Calculated properties

crystal; system; theory; remark; thermochemical threshold energy at 0 K [eV]
gas-phase dissociative electron attachment e⁻ + SbMe2(NEt2) → SbMe(NEt2)⁻ + CH3; -; ωB97M-V//ωB97X-D3(BJ); not checked against measurements; 1.48
gas-phase dissociative ionization e⁻ + MoO2(OiPr) → MoO2⁺ + OiPr + 2 e⁻; -; CCSD(T)//ωB97X-D3(BJ); "not checked against measurements; some of this molecule's thresholds have a large triples correction"; 13.18
gas-phase dissociative electron attachment e⁻ + Pt(MeCp)Me2(NH2) → Pt(MeCp)Me(NH2)⁻ + CH3; -; ωB97M-V//ωB97X-D3(BJ); not checked against measurements; 0.46
gas-phase dissociative ionization e⁻ + AlH2(SMe) → AlH2 + SMe⁺ (rearranged) + 2 e⁻; -; r2SCAN-D4//ωB97X-D3(BJ); not checked against measurements; 11.72
gas-phase dissociative ionization e⁻ + MnCp(CO)(OH2) → MnCp(CO) + H2O⁺ + 2 e⁻; -; ωB97M-V//ωB97X-D3(BJ); "not checked against measurements; a ground state's spin is unsure"; 12.78
gas-phase dissociative ionization e⁻ + TeCl(OSiMe3) → TeCl + OSiMe3⁺ (rearranged) + 2 e⁻; -; ωB97M-V//ωB97X-D3(BJ); not checked against measurements; 8.74
hmds⁻ + HfCl3 channel of dissociative electron attachment to gaseous HfCl3(hmds); hmds: bis(trimethylsilyl)amido; B2GP-PLYP-D3(BJ)//ωB97X-D3(BJ); not checked against measurements; 2.68
gas-phase dissociative ionization e⁻ + Te(OiPr)2 → Te(OiPr)⁺ + OiPr + 2 e⁻; -; r2SCAN-D4//ωB97X-D3(BJ); not checked against measurements; 10.21
gas-phase dissociative electron attachment e⁻ + WO2Et2 → WO2Et⁻ (rearranged) + C2H5; -; CCSD(T)//ωB97X-D3(BJ); not checked against measurements; 0.14
the gas-phase dissociative ionization e⁻ + BCl2(hmds) → BCl(hmds) + Cl⁺ + 2 e⁻; hmds: bis(trimethylsilyl)amido; ωB97M-V//ωB97X-D3(BJ); not checked against measurements; 18.04
gas-phase dissociative electron attachment e⁻ + MoCl2(PMe3) → MoCl2⁻ + PMe3; -; CCSD(T)//ωB97X-D3(BJ); not checked against measurements; -0.64
WCl5⁻ formation through loss of neutral NiPr2 in DEA to gaseous WCl5(NiPr2); -; B2GP-PLYP-D3(BJ)//ωB97X-D3(BJ); not checked against measurements; -0.90
the gas-phase dissociative ionization e⁻ + V(NtBu)H3 → V(NtBu)H2 + H⁺ + 2 e⁻; -; PBE0-D3(BJ)//ωB97X-D3(BJ); not checked against measurements; 15.78
gas-phase dissociative ionization e⁻ + Ni(OH)(dmamp) → Ni(dmamp) + OH⁺ + 2 e⁻; dmamp: 1-dimethylamino-2-methyl-2-propoxo; r2SCAN-D4//ωB97X-D3(BJ); not checked against measurements; 17.33
gas-phase dissociative electron attachment e⁻ + WCl5(OtBu) → WCl4(OtBu) + Cl⁻; -; B2GP-PLYP-D3(BJ)//ωB97X-D3(BJ); not checked against measurements; -1.00
gas-phase dissociative electron attachment e⁻ + YH(tBu)2 → Y(tBu)2 + H⁻; -; B2GP-PLYP-D3(BJ)//ωB97X-D3(BJ); not checked against measurements; 2.49
gas-phase dissociative ionization e⁻ + Ti(OMe)4(SMe2) → Ti(OMe)3(SMe2) + OCH3⁺ (rearranged) + 2 e⁻; -; r2SCAN-D4//ωB97X-D3(BJ); not checked against measurements; 11.51
gas-phase dissociative ionization e⁻ + Y(OH)(OiPr)2 → Y(OiPr)2⁺ + OH + 2 e⁻; -; ωB97M-V//ωB97X-D3(BJ); not checked against measurements; 10.60
gas-phase ion-pair formation e⁻ + TiF2(NMe2)2 → TiF2(NMe2)⁻ + NMe2⁺ (rearranged) + e⁻; -; B2GP-PLYP-D3(BJ)//ωB97X-D3(BJ); "not checked against measurements; a ground state's spin is unsure"; 8.63
dissociative ionization of isolated AsCl2(hexamethyldisilazide) by electron impact, forming AsCl2 plus a rearranged hexamethyldisilazide cation and 2 electrons; hmds: bis(trimethylsilyl)amido; B2GP-PLYP-D3(BJ)//ωB97X-D3(BJ); not checked against measurements; 8.87
the gas-phase dissociative electron attachment e⁻ + Zn(dmp)2 → Zn(dmp) + dmp⁻; dmp: 3-dimethylaminopropyl; r2SCAN-D4//ωB97X-D3(BJ); not checked against measurements; 3.21
loss of neutral tert-butyl on electron-impact ionization of isolated Nb(tBu)Cl4, giving NbCl4⁺ and 2 outgoing electrons; -; r2SCAN-D4//ωB97X-D3(BJ); not checked against measurements; 8.70
gas-phase dissociative electron attachment e⁻ + Ta(OEt)2 → Ta(OEt) + OEt⁻; -; CCSD(T)//ωB97X-D3(BJ); "not checked against measurements; a ground state's spin is unsure; spin-contaminated"; 3.80
gas-phase dissociative electron attachment e⁻ + GaCl2(iPr-amd) → GaCl(iPr-amd)⁻ + Cl; iPr-amd: N,N'-diisopropylacetamidinato; r2SCAN-D4//ωB97X-D3(BJ); not checked against measurements; 2.79
gas-phase dissociative ionization e⁻ + GeCl3(NHMe) → GeCl3⁺ + NHMe + 2 e⁻; -; CCSD(T)//ωB97X-D3(BJ); not checked against measurements; 11.89
gas-phase ion-pair formation e⁻ + ScH(iPr)2 → ScH(iPr)⁺ + iPr⁻ + e⁻; -; r2SCAN-D4//ωB97X-D3(BJ); not checked against measurements; 8.56
gas-phase ion-pair formation e⁻ + PH(NEtMe)2 → P(NEtMe)2⁺ + H⁻ + e⁻; -; r2SCAN-D4//ωB97X-D3(BJ); not checked against measurements; 7.76
the gas-phase dissociative ionization e⁻ + Se(NEtMe)2 → Se(NEtMe) + NEtMe⁺ (rearranged) + 2 e⁻; -; CCSD(T)//ωB97X-D3(BJ); not checked against measurements; 7.09
gas-phase ion-pair formation e⁻ + NbF5(PMe3) → NbF5⁻ + PMe3⁺ + e⁻; -; ωB97M-V//ωB97X-D3(BJ); not checked against measurements; 6.97
the gas-phase dissociative electron attachment e⁻ + Sb(tBu)Cl2 → SbCl2⁻ + tBu; -; PBE0-D3(BJ)//ωB97X-D3(BJ); "not checked against measurements; a ground state's spin is unsure"; 0.34
gas-phase dissociative ionization e⁻ + FeCp(SiH3)(CO) → Fe(SiH3)(CO)⁺ (rearranged) + Cp + 2 e⁻; -; PBE0-D3(BJ)//ωB97X-D3(BJ); "not checked against measurements; a ground state's spin is unsure"; 10.76
the gas-phase dissociative ionization e⁻ + YCl3(py) → YCl2(py)⁺ (rearranged) + Cl + 2 e⁻; py: pyridine; B2GP-PLYP-D3(BJ)//ωB97X-D3(BJ); not checked against measurements; 10.87